DFT results

MACE-MPA-0 (machine-learned potential) gives tetragonal magnesium metastannate (MgSnO3) (P4/mbm) a V/N of 12 Å^3/atom.

r²SCAN predicts that monoclinic Cs2Sn2STe2 (C2/m) has a V/N of 42 Å^3/atom.